| Compound | Symmetry | Case | Theory | Calculated E$_{g}$ [eV] |
|---|---|---|---|---|
| Ag$_{2}$Zr | I4/mmm | (100) surface, 8.8 Å thin film | hybrid DFT (HSE06) | 0.00 |
| SrSn2Te3 | C2/m | - | hybrid DFT (HSE06) | 1.04 |
| ordered In$_{0.625}$Ga$_{0.375}$Te$_{0.25}$Se$_{0.75}$ | Cm | - | r2SCAN+D3(BJ) | 0.91 |
| Al$_{3}$Y$_{2}$Si$_{2}$ | C2/m | (100) surface, 9.9 Å thin film | HISS | 0.00 |
| AuPtCa$_{4}$ | P4/mmm | (101) surface, 4.0 Å thin film | hybrid DFT (HSE06) | 0.00 |
| Al$_{2}$InN$_{3}$ | Imm2 | - | HISS | 3.77 |
| NiTlO$_{3}$ | Pnma | (100) surface, 8.0 Å thin film | DFT (r2SCAN) | 0.00 |
| Sb$_{3}$Te$_{2}$Se$_{2}$ | C2/m | (110) surface, 12.2 Å thin film | hybrid DFT (HSE06) | 0.00 |
| marcasite-type OsTe$_{2}$ | - | (100) surface, 10.5 Å thin film | HISS | 0.00 |
| VMg$_{5}$O$_{6}$ | C2/m | (010) surface, 9.0 Å thin film | LDA+U | 0.00 |
| AlAuS$_{2}$ | P2/c | (110) surface, 9.4 Å thin film | hybrid DFT (HSE06) | 1.73 |
| Na2InGaSe4 | I-4 | - | BEEF-vdW | 1.72 |
| ordered Hf$_{0.25}$Zr$_{0.75}$S$_{2}$ | R$\bar{3}$m | ultrathin sheet, 1 layer thick | HSE06+D3 | 1.99 |
| InNiCoHf | F$\bar{4}$3m | (110) surface, 6.6 Å thin film | HSEsol | 0.00 |
| CoHf$_{4}$P | P4/mcc | - | hybrid DFT (HSE06) | 0.00 |
| ZnMg$_{5}$ | R32 | (10$\bar{1}$0) surface, 4.6 Å thin film | HISS | 0.00 |
| Pt$_{4}$YGe | Pmma | (001) surface, 20.5 Å thin film | hybrid DFT (HSE06) | 0.00 |
| Pd$_{7}$Nb | I4/mmm | (100) surface, 9.8 Å thin film | vdW-DF3-opt1 | 0.00 |
| HgCu$_{2}$SiO$_{4}$ | Pmn2$_{1}$ | - | r2SCAN50 | 2.95 |
| Ni$_{3}$SrGe$_{2}$ | P6$_{3}$/mmc | (10$\bar{1}$0) surface, 3.5 Å thin film | DFT-PBEsol | 0.00 |
| Cd$_{3}$PbSe$_{2}$Te$_{2}$ | Amm2 | (010) surface, 5.0 Å thin film | HSEsol | 1.45 |
| AgFeY$_{3}$ | - | film with its surfaces parallel to the (010) planes, with a thickness of about 8 Å, orientation given in the ordered crystal's own axes | hybrid DFT (HSE06) | 0.00 |
| KZrTe2 | R3m | (11-20) surface, 6.1 Å film | optB88-vdW | 0.00 |
| Ir$_{5}$Fe | Cm | (010) surface, 8.1 Å thin film | hybrid DFT (HSE06) | 0.00 |
| ordered In$_{0.5}$Ga$_{0.5}$Te | P$\bar{3}$m1 | ultrathin sheet, layer count 2 | optB88-vdW | 0.87 |
| ordered TaSe$_{1.5}$S$_{1.5}$ | Pm | - | DFT (LDA) | 0.00 |
| BiSn$_{2}$Sr$_{2}$ | Cmmm | - | HISS | 0.00 |
| Sn$_{2}$In$_{2}$Ag$_{5}$ | P$\bar{1}$ | (010) surface, 5.1 Å thin film | HISS | 0.00 |
| Sc3AsSeS | Imm2 | - | DFT (r2SCAN) | 0.00 |
| Ni2CuIn2 | P-3m1 | (10-10) surface, 3.6 Å film | hybrid DFT (HSE06) | 0.00 |
| CsCl$_{2}$ | C2/m | (010) surface, 11.8 Å thin film | hybrid DFT (HSE06) | 2.59 |
| Hf4PtS10 | C2/m | sheet, 2 layers | N12-SX | 2.19 |